Crystal  System  Method  Remark  Result
unsupported (001) nanosheet comprising 6 cationic layers of antipolar Pbca-Hf0.5Zr0.5O2  indexed on a 10.0 × 5.2 × 5.1 Å cell, Hf and Zr in alternate planes, in-plane lattice relaxed, with areas as cut, bare  r2SCAN+rVV10  not checked against measurements  surface formation energy (mean of both faces) 2.13 J m-2; relative energy with the bulk monoclinic (P21/c) phase set to zero 603.1 meV per cation; polymorph energy of the bulk from which the slab was cut, measured from the monoclinic (P21/c) bulk 22.0 meV per cation; magnitude of the vacuum-level offset between the two faces 0.00 eV
alpha-aluminum(III) oxide  Au incorporated on the Al sublattice (Au_Al), charge +2, no free-carrier scattering, 1e20 defects/cm³, averaged over directions  PBEsol (partly with r2SCAN force constants) + T-matrix and Boltzmann transport  the same calculation in r2SCAN missed its lab check on dopants that give free carriers; the defect's scattering is probably a little low; may not be converged in the phonon mesh  κL (300 K, defect IFC perturbation only) 32.5 W/m·K
the gas-phase addition OsO4 + HCl → OsO3(OH)Cl  -  ωB97M-V//ωB97X-D3(BJ)  -  transmission coefficient κ (Eckart tunneling, highest TS, 100 °C) 2.1; transmission coefficient κ (Eckart tunneling, highest TS, 200 °C) 1.6; transmission coefficient κ (Eckart tunneling, highest TS, 300 °C) 1.4; transmission coefficient κ (Eckart tunneling, highest TS, 400 °C) 1.3
gas-phase reaction Ru(allyl)2 → Ru(allyl) + allyl  -  ωB97M(2)//PBE0-D3(BJ)  not checked against measurements; a ground state's spin is unsure  bond dissociation enthalpy, ΔH_298 343.4 kJ mol⁻¹